First-principles data

Q: What does r2SCAN-D4//ωB97X-D3(BJ) give for the gas-phase dissociation V(NtBu)Cl3 → VCl3 + NtBu (remark: not checked against measurements; the double hybrid and the other functionals disagree)?
A: The bond dissociation energy at 0 K is 4.21 eV.

Task: estimate the CCSD(T)//ωB97X-D3(BJ) result for the gas-phase dissociation La(NMe2)2(OH) → La(NMe2)(OH) + NMe2 (remark: not checked against measurements).
Answer: bond dissociation energy at 0 K 3.38 eV

Q: What does ωB97M-V//ωB97X-D3(BJ) give for the gas-phase dissociation Nb(SiMe3)Cl4 → NbCl4 + SiMe3 (remark: not checked against measurements)?
A: The bond dissociation energy at 0 K is 1.62 eV.

Q: What does CCSD(T)//ωB97X-D3(BJ) give for the gas-phase dissociation Ta(NtBu)Cl → TaCl + NtBu (remark: not checked against measurements; includes a large, rough spin-orbit shift; a ground state's spin is unsure)?
A: The bond dissociation energy at 0 K is 6.05 eV.

Task: estimate the ωB97M-V//ωB97X-D3(BJ) result for the gas-phase dissociation Ru(CO)(tBu-dad) → Ru(CO) + tBu-dad (tBu-dad: 1,4-di-tert-butyl-1,4-diazabutadiene) (remark: not checked against measurements; far from the other functionals; a ground state's spin is unsure).
Answer: bond dissociation energy at 0 K 2.45 eV

Q: What does r2SCAN-D4//ωB97X-D3(BJ) give for the gas-phase dissociation Co(CO)(NO)(PMe3) → Co(NO)(PMe3) + CO (remark: not checked against measurements)?
A: The bond dissociation energy at 0 K is 2.22 eV.

Task: estimate the CCSD(T)//ωB97X-D3(BJ) result for the gas-phase dissociation S(OH)(OtBu) → S(OtBu) + OH (remark: not checked against measurements).
Answer: bond dissociation energy at 0 K 3.08 eV

Task: estimate the CCSD(T)//ωB97X-D3(BJ) result for the gas-phase dissociation ZrF3(NMe2) → ZrF2(NMe2) + F (remark: not checked against measurements).
Answer: bond dissociation energy at 0 K 6.67 eV

Task: estimate the PBE0-D3(BJ)//ωB97X-D3(BJ) result for the gas-phase dissociation Zr(NHtBu)(OMe)3 → Zr(OMe)3 + NHtBu (remark: not checked against measurements).
Answer: bond dissociation energy at 0 K 3.87 eV

Q: What does CCSD(T)//ωB97X-D3(BJ) give for the dissociation of gaseous TaCl4(NH2) into TaCl4 and NH2 (remark: not checked against measurements)?
A: The bond dissociation energy at 0 K is 3.67 eV.

Task: estimate the B2GP-PLYP-D3(BJ)//ωB97X-D3(BJ) result for the dissociation of gaseous Cr(C6H6)(CO)2 into Cr(CO)2 and C6H6 (remark: not checked against measurements; a ground state's spin is unsure; spin-contaminated).
Answer: bond dissociation energy at 0 K 2.28 eV

Task: estimate the ωB97M-V//ωB97X-D3(BJ) result for the gas-phase dissociation LaCl3(py) → LaCl3 + pyridine (py: pyridine) (remark: not checked against measurements).
Answer: bond dissociation energy at 0 K 1.38 eV